DFT results

[r²SCAN ΔSCF] alpha-Ge, sulfur-gallium pair (S_{Ge}–Ga_{Ge}), at the measured lattice, charge +1, atom: S with 3 Ge at 2.48 to 2.49 Å and 1 Ga at 2.60 Å, part of the defect (remark: such values missed their lab check, which had only other elements; one k-point can split like atoms by about 0.3 eV): initial-state part of the S 2p shift (relative to S on Ge's site at charge 0) = 0.90 eV